First-principles data

GaAlNAs (space group P3m1) was studied in DFT (PBE), where its density of states within about 0.4 eV of the Fermi level equals 0.111 states/eV per atom. Within GFN1-xTB (tight binding), oxygen at the carbon position (O_C) in cubic Ge7C (space group P-43m, No. 215) (1/4 substitution) is found to have a density of states within about 0.4 eV of the Fermi level of 0.187 states/eV per atom. face-centered cubic Pd was studied in DFT (PBE) (remark: doubtful), where its density of states within about 0.4 eV of the Fermi level equals 1.604 states/eV per atom. Within r2SCAN meta-GGA, trigonal ZrTa5C6 (space group P-3m1, No. 164) is found to have a density of states within about 0.4 eV of the Fermi level of 0.283 states/eV per atom. Within DFT (PBE), tantalum at the titanium position (Ta_Ti) in cubic TiC (1/16 substitution) is found to have a density of states within about 0.4 eV of the Fermi level of 0.174 states/eV per atom. Sn2GePb (space group P3m1) was studied in r2SCAN+rVV10, where its density of states within about 0.4 eV of the Fermi level equals 0.158 states/eV per atom. Within r2SCAN meta-GGA, Hf3Nb2Al3 (space group P63/mcm) is found to have a density of states within about 0.4 eV of the Fermi level of 0.647 states/eV per atom. tetragonal CsOs2O6 (space group I41/amd, No. 141) was studied in DFT (PBE), where its density of states within about 0.4 eV of the Fermi level equals 0.590 states/eV per atom.